Simulation summary

Calculations on ordered CdS0.5Se0.5 [R-3m] with GGA-PBEsol yield a ΔHf of -0.51 eV per atom.
Calculations on Ge5Si2C3 [Cm] with DFT-LDA (remark: doubtful: it includes the strain energy of another functional's geometry) yield a ΔHf of 0.55 eV per atom.
Calculations on Nb3MoRu5Co3 [Pmm2] with GGA-PBE yield a ΔHf of -0.10 eV per atom.
Calculations on ordered Mo3Ga0.5Al0.5 [Pm-3] with MACE-MPA-0 (machine-learned potential) yield a ΔHf of -0.21 eV per atom.
Calculations on WSSe [P-6m2] with optB86b-vdW (remark: doubtful: it includes the strain energy of another functional's geometry) yield a ΔHf of -0.76 eV per atom.
With GGA-PBE, we obtain for HoRhCoIn4 [Pnma] a ΔHf of -0.27 eV per atom.
With PW91, we obtain for LaPt [Cmcm] (remark: doubtful: it includes the strain energy of another functional's geometry) a ΔHf of -1.18 eV per atom. In the lab, LaPt (Cmcm) shows a formation enthalpy of -199 kJ/mol, or -1.03 eV/atom (298 K, high temperature calorimetry).
With DFT-LDA, we obtain for GeSb2Se2Te2 [Imm2] (remark: doubtful: it includes the strain energy of another functional's geometry) a ΔHf of -0.05 eV per atom.
With GGA-PBEsol, we obtain for Ca2In2O5 [Ima2] a ΔHf of -2.19 eV per atom.
With LAK, we obtain for ZrSSe [R3m] (remark: doubtful: it includes the strain energy of another functional's geometry) a ΔHf of -1.43 eV per atom.
With MACE-MPA-0 (machine-learned potential), we obtain for Al2SeS [P-6m2] (P-6m2 order with 0% unlike pairs) (remark: doubtful: it includes the strain energy of another functional's geometry) a ΔHf of -0.75 eV per atom.
With GGA-PBEsol, we obtain for PdPtSbP [P3m1] a ΔHf of -0.31 eV per atom.
With rSCAN, we obtain for Ru4SnSi3 [R3] a ΔHf of -0.42 eV per atom.
Calculations on ZnGa4 [Ccce] with GGA-PBE yield a ΔHf of 0.04 eV per atom.
With PBE+D3(BJ), we obtain for NiClI [R3m] a ΔHf of -0.52 eV per atom.
With GGA-PBE, we obtain for BaSrRu2O6 [Amm2] (remark: doubtful: it includes the strain energy of another functional's geometry) a ΔHf of -1.69 eV per atom.